First-principles data

| formula | space group | system | method | remark | result |
|---|---|---|---|---|---|
| alpha-quartz SiO2 | P3_221, trigonal | complex of a P substitutional on Si and a vacant Si site (P_Si–Va_Si), defect charge of -3 | r2SCAN | such values missed their lab check; an unsure alignment | initial-state O 1s binding-energy shift from the perfect crystal (one atom 3.1 Å from the defect's centre) -2.15 eV; initial-state O 1s binding-energy shift from the perfect crystal (one atom 4.1 Å from the defect's centre) -2.77 eV; initial-state O 1s binding-energy shift from the perfect crystal (one atom 4.7 Å from the defect's centre, the lower in value of 2 sorts there) -5.26 eV; initial-state O 1s binding-energy shift from the perfect crystal (one atom 4.7 Å from the defect's centre, the higher in value of 2 sorts there) -2.40 eV; initial-state O 1s binding-energy shift from the perfect crystal (one atom 4.9 Å from the defect's centre) -0.93 eV; initial-state O 1s binding-energy shift from the perfect crystal (one atom 5.0 Å from the defect's centre) -1.05 eV |
| baddeleyite-type HfO2 | - | complex of a Mg substitutional on Hf and a Si substitutional on Hf (Mg_Hf–Si_Hf), defect charge of -2 | r2SCAN | such values missed their lab check | initial-state O 1s binding-energy shift from the perfect crystal (one atom 3.0 Å from the defect's centre, the lower in value of 2 sorts there) -0.89 eV; initial-state O 1s binding-energy shift from the perfect crystal (one atom 3.0 Å from the defect's centre, the higher in value of 2 sorts there) 0.12 eV; initial-state O 1s binding-energy shift from the perfect crystal (one atom 3.3 Å from the defect's centre) -0.92 eV; initial-state O 1s binding-energy shift from the perfect crystal (one atom 3.6 Å from the defect's centre) -0.66 eV; initial-state O 1s binding-energy shift from the perfect crystal (one atom 3.7 Å from the defect's centre) -1.08 eV; initial-state O 1s binding-energy shift from the perfect crystal (one atom 4.3 Å from the defect's centre) -1.03 eV |
| α-Al2O3 | R-3c | N on O's site next to a vacancy of O, charge -1 | r2SCAN | such values missed their lab check | initial-state O 1s binding-energy shift from the perfect crystal (one atom 2.2 Å from the defect's centre) -0.55 eV; initial-state O 1s binding-energy shift from the perfect crystal (one atom 2.4 Å from the defect's centre, the lower in value of 2 sorts there) -0.58 eV; initial-state O 1s binding-energy shift from the perfect crystal (one atom 2.4 Å from the defect's centre, the higher in value of 2 sorts there) -0.42 eV; initial-state O 1s binding-energy shift from the perfect crystal (mean over 2 atoms 3.0 Å from the defect's centre) -0.32 eV; initial-state O 1s binding-energy shift from the perfect crystal (one atom 3.1 Å from the defect's centre, the lower in value of 2 sorts there) -0.54 eV; initial-state O 1s binding-energy shift from the perfect crystal (one atom 3.1 Å from the defect's centre, the higher in value of 2 sorts there) -0.41 eV |